Computed values

LAK on r2SCAN geometries run on amorphous phase of InGaZnO4 (270 K/ps quench), In atom (neighbours O at 2.04, 2.11, 2.15, 2.16 and 2.21 Å; nearest metal In at 3.13 Å; 2.56 Å from the defect) at an O vacancy (charge +1; the missing O was bonded to 2 In and 1 Ga; nearest metals Ga at 2.0 Å, In at 2.3 Å, In at 2.6 Å, Zn at 2.8 Å and In at 3.1 Å) (remark: not checked against measurements; a learned potential made the glass; the isotropic part lacks core polarization; this form is never the stable one in HSE06) finished: isotropic ¹¹⁵In hyperfine coupling = 93.0 MHz, principal ¹¹⁵In hyperfine value (smallest in size) = 88.0 MHz, principal ¹¹⁵In hyperfine value (middle in size) = 89.0 MHz, principal ¹¹⁵In hyperfine value (largest in size) = 103 MHz